Within HSE06-D3(BJ) on r²SCAN+rVV10 geometries, a bilayer of GaSe-type Ga2SeTe (Se-Ga-Ga-Te from the bottom) on ZrSe2 midway between AbC AccA and AbC BaaB stacking (sites lettered from the bottom, anions in capitals, strained to a common lattice) (remark: not checked against measurements; sensitive to the layer spacing, which this method didn't relax) is found to have an energy relative to AbC AccA stacking of 30.17 meV per unit cell.
The reaction PH2* + H* → PH* + H2(g) (elimination from an adsorbed fragment; the group's H leaves with the other site's H) at two bonded surface atoms (Ge-PH2 and Ge-H) on Ge(110) surface with its remaining dangling bonds terminated by H (1.36 nm² surface cell) was studied in RPBE//r²SCAN+rVV10 (remark: not checked against measurements; the path's product lies well above the lowest), where its barrier for the back reaction of the adsorbed products equals 0.06 eV.